Q: What does r²SCAN give for a (010)-cut slab of SrNiF₄ (thickness: approx. 7 Å, indexing: ordered cell) (remark: not the ground state)?
A: The maximum spin magnetic moment on a single atom is 1.762 Bohr magnetons.

Task: estimate the PET-OMat-S (machine-learned potential) result for a neutral gallium-on-aluminum antisite in ordered Ga₀.₇₅Al₀.₂₅As₀.₅Sb₀.₅ in Cmm2 (32-site supercell, all Δμ = 0 relative to the elemental phases).
Answer: formation energy E_f 0.1 eV

Q: What does PBEsol+DMFT give for a neutral O vacancy (next to 1 Mn and 2 Pd) in MnPdO4 in C2/m (36-atom cell) (remark: not the ground state)?
A: The largest screened d-shell local moment in the paramagnetic phase is 3.018 Bohr magnetons and the largest instantaneous d-shell magnetic moment is 3.228 Bohr magnetons.

Q: What does r²SCAN give for the (100) surface of Pt4Cu3Sn in I4/mmm (10.0 Å film)?
A: The nearest-neighbor distance averaged over all atoms is 2.620 Å, the film thickness measured between the outermost atomic centers is 8.540 Å and the minimum distance between any two atoms is 2.580 Å.

Task: estimate the HSE06 result for Te substituting for S in Ag3SbS2Se2 in C2 (1 in 8) (remark: doubtful).
Answer: calculated max. energy gap near EF 0.769 eV

Q: What does r²SCAN give for a Mg₄RhPd₂Au(112̄0) slab in R3̄m (d_slab = 11.1 Å)?
A: The surface energy σ is 1.2 J/m2.

Task: estimate the r²SCAN result for a Fe₂CoPdNi₂(100) slab in C2/m (d_slab = 11.3 Å).
Answer: N(E) within ~0.2 eV of EF 0.751 states/eV per atom, spin polarisation of the electronic states near the Fermi level -63.61 % and maximum spin magnetic moment on a single atom 3.246 Bohr magnetons

Task: estimate the LDA result for ZrSe5 in Cmcm (remark: doubtful: it includes the strain energy of another functional's geometry).
Answer: E_f -0.7 eV/atom

Task: estimate the r²SCAN result for a neutral Hf vacancy (site 2 of 2) in Hf4NbC5 in C2/m (30-atom cell, from the pure elements).
Answer: formation energy E_f 8.4 eV

Q: What does HSE06 give for a neutral niobium vacancy defect (site 4 of 4) in Nb₇Mo in P4/mmm (32-atom simulation cell, Mo-rich chemical potentials) (remark: doubtful: it includes the strain energy of another functional's geometry)?
A: The formation energy E_f is 4.2 eV.

Q: What does MVS give for Re substituting for Si (site 6 of 8) in 24R-SiC in R3m (4.17% Re) (remark: doubtful: the moment doesn't fit the electron count, so bands are partly filled on this k-mesh)?
A: The total spin moment per cell is 1.515 Bohr magnetons and the maximum spin magnetic moment on a single atom is 1.104 Bohr magnetons.

Q: What does r²SCAN give for Be₈Se₇O in P3m1?
A: The volume is 16 Å³/atom.

Q: What does r2SCAN+D3(BJ) give for a sheet of TaMnTe2 in P21/c (2 layers)?
A: The N(E) within ~0.2 eV of EF is 0.574 states/eV per atom.

Task: estimate the r²SCAN result for a neutral calcium-on-iridium antisite in CaIr₄Zn₈ in I4/mmm (26-site supercell).
Answer: average displacement of first-nearest-neighbor atoms away from the defect site 0.129 Å and largest atomic shift in the host crystal 0.697 Å

Task: estimate the r²SCAN result for the (110) surface of CsBr2 in I4/mmm (3.4 Å film).
Answer: E_vac − E_CBM 3.2 eV

Task: estimate the r2SCAN+D3(BJ)-ATM result for yttrium on the cadmium site in chalcopyrite CdGeAs₂ (1 in every 10 substituted).
Answer: substitution energy -0.8 eV

Q: What does SG4 give for an Au₄Ag₅In(100) slab in C2/m (d_slab = 21.7 Å) (remark: doubtful)?
A: The N(E) within ~0.2 eV of EF is 0.255 states/eV per atom.

Task: estimate the PBEsol+DMFT result for HfZr2V2N5 in R-3m (remark: not the ground state).
Answer: largest screened d-shell local moment in the paramagnetic phase 1.691 Bohr magnetons and largest instantaneous d-shell magnetic moment 2.289 Bohr magnetons

Q: What does HSE06 give for titanium on the zirconium site in Zr₂Rh₂Au in P4/mbm (1 in every 12 substituted)?
A: The N(E) within ~0.4 eV of EF is 0.503 states/eV per atom.

Q: What does OFR2 give for selenium on the arsenic site (site 1 of 3) in Ga₇BAs₄Sb₄ in Amm2 (1 in every 8 substituted)?
A: The calculated HOMO-LUMO energy gap ΔEHL is 0.000 eV.

Q: What does HSE06 give for MnAu₄Ag in P4/mmm (remark: not the ground state)?
A: The N(E) within ~0.2 eV of EF is 0.273 states/eV per atom, the spin polarisation of the electronic states near the Fermi level is -9.64 % and the maximum spin magnetic moment on a single atom is 4.505 Bohr magnetons.

Q: What does rSCAN give for an ordered PbS₀.₆Te₀.₄(010) slab in R3̄m (d_slab = 8.7 Å)?
A: The E_vac − E_CBM is 3.5 eV.

Task: estimate the r²SCAN result for gold on the silver site (site 3 of 3) in Ca₂Ag₄ZnAl₃ in P4̄m2 (1 in every 16 substituted).
Answer: cell length a 4.329 Å, cell parameter along the c axis 10.97 Å, mean distance between the dopant and its 5 nearest neighbours 2.589 Å and per-atom volume change ΔV/V0 -0.331 %

Q: What does PET-OMat-S (machine-learned potential) give for a neutral S vacancy (next to 3 Zr) in Zr3NbS8 in R-3m (24-atom cell, from the pure elements) (remark: doubtful: it includes the strain energy of another functional's geometry)?
A: The formation energy E_f is 3.2 eV.